{"compound": "Ga6Se5S", "system": "neutral Se monovacancy (VSe) (site 4 of 5) in a sheet, periodic cell with 36 atoms", "method": "r²SCAN", "z_max − z_min of the atomic positions [Å]": 5.016, "mean outward displacement of first-shell atoms from the defect site [Å]": -0.261, "largest atomic shift in the host crystal [Å]": 0.340}
{"compound": "B2 VRu", "space_group": "Pm-3m, no. 221", "method": "HSE06", "theoretical VBM–CBM gap [eV]": 0.00, "measured": "band gap 0 eV (CsCl type, a metal, no gap)"}
{"compound": "Ta-V-Mo compound TaVMo", "space_group": "P4/nmm, no. 129", "system": "(100) surface plane, film thickness 6.2 Å", "method": "HSE06", "theoretical VBM–CBM gap [eV]": 0.00}
{"compound": "Au-Ag compound Au3Ag4", "space_group": "Immm, no. 71", "system": "(010) surface plane, film thickness 8.2 Å", "method": "r²SCAN", "E_surf [J m-2]": 1.05}
{"compound": "MoZn6", "space_group": "Fm-3m", "system": "Cu substituting for Zn, 1 in 24", "method": "PBEsol", "DOS within ~0.4 eV of E_F [states/eV per atom]": 0.701}
{"compound": "MgRu2Ge2 (magnesium ruthenium germanide)", "space_group": "I4/mmm, no. 139", "system": "Pb substituting for Mg (PbMg), 1 out of 5", "method": "SevenNet-0 (machine-learned potential)", "energy of substitution [eV]": 1.16}
{"compound": "W-Ir-Pt compound W2IrPt", "space_group": "P4/mmm, no. 123", "system": "neutral Pt antisite on the W site (PtW), 36-site supercell, all Δμ = 0 relative to the elemental phases", "method": "HSE06", "remark": "doubtful: it includes the strain energy of another functional's geometry", "formation energy E_f [eV]": 0.11}
{"compound": "Cu3Al2InSe6", "space_group": "C2", "method": "r²SCAN+D3(BJ)", "theoretical VBM–CBM gap [eV]": 0.98}
{"compound": "BaMn3As3 (barium manganese arsenide)", "space_group": "P63/m, no. 176", "method": "r²SCAN", "remark": "doubtful: it relaxed to a cell whose proportions differ from the given one's by over 8%", "DOS within ~0.4 eV of E_F [states/eV per atom]": 0.626, "spin polarization P close to the Fermi level [%]": -8.28, "VRH shear modulus G [GPa]": 20.35, "polycrystalline Young's modulus (Hill) [GPa]": 52.60, "elastic constant C11 [GPa]": 65.69, "elastic constant C12 [GPa]": 36.88}
{"compound": "Sb4Te3", "space_group": "C2/m", "system": "Sn substituting for Sb (site 4 of 4), 1 in 24", "method": "r²SCAN", "remark": "doubtful: it includes the strain energy of another functional's geometry", "energy of substitution [eV]": -0.26}
{"compound": "Hf5N4 (hafnium nitride)", "space_group": "R-3m, no. 166", "system": "(10-11) surface plane, film thickness 11.0 Å", "method": "rev-vdW-DF2", "remark": "doubtful: the cells may differ in a second way, such as a distortion that only some of them made, so their differences needn't come from the stated change", "DOS within ~0.2 eV of E_F [states/eV per atom]": 0.463}
{"compound": "Y-Rh-Pt compound Y2RhPt5", "space_group": "Pbam, no. 55", "system": "neutral Rh monovacancy (VRh), periodic cell with 32 atoms", "method": "HSE03", "DOS within ~0.4 eV of E_F [states/eV per atom]": 0.625}